Calculated properties

At the LAK on r²SCAN geometries level, an O atom (bonded to 1 In, 1 Ga and 1 Zn; 3.83 Å from the defect) at an O vacancy holding one H (charge -1; as H on metal; the missing O was bonded to 1 In, 1 Ga and 2 Zn; nearest metals Ga at 1.2 Å, Ga at 1.7 Å, Ga at 2.8 Å, Zn at 3.0 Å and In at 3.3 Å) in a-InGaZnO$_{4}$ (cooling rate 3 K/ps) (remark: such values missed their lab check; a learned potential made the glass; it may ionize in a larger cell; metals trap two of the electrons, and in HSE06 such forms are almost never as stable as charge +1) shows a ¹⁷O QCC (C_Q) of 4.59 MHz.